Computed values

compound; space group; case; functional; remark; result
TiN (100), bare; -; "reaction [C5H4N]* + RuCp2 → C5H5* + [C5H4N]Ru(C5H5)* (RuCp2 = bis(cyclopentadienyl)ruthenium) at a full inhibitor layer of pyridine (bound by pyridine → C5H4N* + ½ H2; 4.5 per nm²), slab cell with a surface area of 1.78 nm²"; optB88-vdW//r²SCAN+rVV10; "not checked against measurements; from a constrained structure, not a true saddle"; "apparent activation energy relative to the separated reactants 5.44 eV; activation energy from the adsorbed state 6.18 eV"
a-WO3 surface (4.1 OH nm⁻²) representing the native oxide of tungsten; -; "reaction [C2H3O2]* + Hf(NMe2)4 → NMe2* + [C2H3O2]Hf(NMe2)3 (Hf(NMe2)4 = tetrakis(dimethylamido)hafnium) at a full inhibitor layer of acetic acid (bound by AcOH + OH* → C2H3O2* + H2O; 3.4 per nm²), less one molecule per cell,, surface cell area 1.46 nm², p = 10 Pa"; transition-state theory on optB88-vdW//r²SCAN+rVV10; "not checked against measurements; from a constrained structure, not a true saddle; may be too low, as electrons probably enter the slab's coarsely sampled conduction band; one patch of a glass that a learned potential made; with estimated vibrations"; "log10 of the site-normalized net reaction rate in s⁻¹ at 150 °C, with competing channels neglected -6.8; log10 of the site-normalized net reaction rate in s⁻¹ at 250 °C, with competing channels neglected -5.8; log10 of the site-normalized net reaction rate in s⁻¹ at 350 °C, with competing channels neglected -5.7"
gas-phase dissociative electron attachment e⁻ + Al(acac) → Al⁻ + acac; -; acac: acetylacetonato; PBE0-D3(BJ)//ωB97X-D3(BJ); not checked against measurements; 0 K thermochemical threshold energy 4.54 eV
amorphous In-Ga-Zn oxide (In:Ga:Zn = 2:3:1); -; "Ga atom (neighbours O at 1.85, 1.86, 1.86 and 1.86 Å; nearest metal Zn at 2.99 Å; 2.24 Å from the defect) at an O vacancy (charge +2; the missing O was bonded to 1 In, 2 Ga and 1 Zn; nearest metals Ga at 1.9 Å, Ga at 2.2 Å, Zn at 2.3 Å, In at 2.7 Å and Ga at 3.0 Å)"; LAK ΔSCF on r²SCAN geometries; "not checked against measurements; a learned potential made the glass; without the cell's charged background, about 0.2 eV higher per unit of positive charge"; XPS chemical shift ΔEb of the Ga 2p level relative to its mean in the defect-free film 0.67 eV
a free-standing (101) film of 6 cation layers cut from rutile (P42/mnm) SnO2; -; with 1 NH3 taken up on each face per 27 Å² cell; one-shot HSE06 on r²SCAN+rVV10 orbitals and geometries; "not checked against measurements; sensitive to the arrangement of H; the k-mesh can miss a band edge"; ionisation potential averaged over the two faces 5.98 eV
gas-phase dissociative electron attachment e⁻ + TeCl(NMe2) → TeCl⁻ + NMe2; -; -; r²SCAN-D4//ωB97X-D3(BJ); not checked against measurements; 0 K thermochemical threshold energy -0.45 eV
neutral Fe atom interacting with a neutral I atom in vacuum; -; lowest-energy state found, μ > 0 for I(δ+) polarity; scalar-relativistic r²SCAN; -; "dipole moment at a separation of 0.7 Å -2.12 D; dipole moment at a separation of 0.8 Å -0.33 D; dipole moment at a separation of 0.9 Å -0.22 D; dipole moment at a separation of 1 Å -0.56 D; dipole moment at a separation of 1.1 Å -0.01 D; dipole moment at a separation of 1.2 Å 0.42 D"
a-Ga2O3; -; "Ga atom (with a share of the trapped electrons; neighbours O at 1.92, 2.04 and 2.27 Å; nearest metal Ga at 2.49 Å; 4.92 Å from the defect) at interstitial H (charge -1; as a hydroxyl; nearest metals Ga at 2.3 Å, Ga at 2.5 Å, Ga at 2.6 Å, Ga at 2.9 Å and Ga at 3.2 Å)"; HSE06 on r²SCAN geometries; "such values missed their lab check; a learned potential made the glass; metals trap two of the electrons, and in HSE06 such forms are almost never as stable as charge +1; includes a lasting rearrangement of the glass"; "⁷¹Ga quadrupolar coupling constant C_Q -37.7 MHz; asymmetry parameter η of the electric field gradient tensor 0.43"
an O vacancy with 2 N in place of 2 O beside it near the interface of amorphous SiO2 on amorphous InGaZnO4; -; 1.2 Å into the amorphous InGaZnO4 from interface 2; TASK; "one site in one model; shallow levels aren't counted"; "lowest-formation-energy charge state with the Fermi level at the valence band edge of amorphous InGaZnO4 0.00 e; stable charge q with the Fermi energy at the amorphous InGaZnO4 conduction-band edge -2 e"
diamond-cubic Ge; Fd-3m; Mn_Ge center, spin magnetic moments of 3 and 4 μB in charge states 0 and -1, respectively; r²SCAN; "may be a broken-symmetry spin state; depends on the cell's size; the carrier changes its orbital on the way; from an extrapolated curve; such barriers missed their lab check, and real ones can be far lower"; classical electron-capture energy barrier from the crossing of the configuration-coordinate curves, initial charge 0 0.37 eV
gas-phase reaction W(O)HF3 → WOF2 + HF; -; -; transition-state theory on ωB97M(2)//PBE0-D3(BJ); not checked against measurements; "log10 of the high-pressure-limit rate constant in s⁻¹ at 200 °C -10.4; log10 of the high-pressure-limit rate constant in s⁻¹ at 300 °C -6.2; log10 of the high-pressure-limit rate constant in s⁻¹ at 400 °C -3.2"
gas-phase dissociative electron attachment e⁻ + Ir(thd)(CO) → Ir(CO) + thd⁻; -; thd: 2,2,6,6-tetramethyl-3,5-heptanedionato; PBE0-D3(BJ)//ωB97X-D3(BJ); not checked against measurements; 0 K thermochemical threshold energy 0.93 eV
OH-covered SiO2 (101) surface (α-cristobalite model) with 4.9 (Si-O)3Si-OH groups per nm²; -; "etch step (*O)2Si(OH)2 + H3PO4(g) → (*O)Si(OH)2(OPO(OH)2) + *OH (H3PO4 breaking the Si-O back bond; once the site has reacted with 1 H2O), A = 1.63 nm² per surface cell"; rev-vdW-DF2//r²SCAN+rVV10; not checked against measurements; "adsorption energy of the reactant in the initial state, negative when bound -1.43 eV; E(product) − E(separated reactants) -0.74 eV; reaction energy from the separated reactants to the product, at the best site found -1.13 eV"
neutral Si atom interacting with a neutral S atom in vacuum; -; most stable electronic state found, E = 0 for the dissociated atoms; scalar-relativistic MP2; not checked against measurements; "interaction energy at a separation of 1 Å 60.37 eV; interaction energy at a separation of 1.1 Å 38.79 eV; interaction energy at a separation of 1.2 Å 22.92 eV; interaction energy at a separation of 1.3 Å 11.76 eV; interaction energy at a separation of 1.4 Å 4.267 eV; interaction energy at a separation of 1.5 Å -0.557 eV"
antipolar Pbca Hf0.5Zr0.5O2 (100) slab in vacuum (5 cation layers); -; indices defined for lattice constants 10.0, 5.2, 5.1 Å, hafnium and zirconium occupying alternate planes, nothing adsorbed; r²SCAN on r²SCAN+rVV10 geometries; not checked against measurements; "surface energy (mean of both faces) 2.1 J/m^2; excess energy over the monoclinic bulk crystal (space group P21/c) 723.3 meV per cation; parent-crystal ΔE vs. bulk monoclinic (P21/c) 40.9 meV per cation; vacuum-level difference ΔE_vac between the two sides (absolute value) 0.30 eV"
In-Ga-Zn oxide (amorphous, 10:1:1 metal atomic ratio); -; In atom (bonded to 6 O at 2.10 to 2.46 Å), pristine, quenched model 1; HSE06 on r²SCAN geometries; "such values missed their lab check, which had only other elements; a learned potential made the glass; the sign means little, as η is near 1"; ¹¹⁵In quadrupolar coupling constant C_Q 196 MHz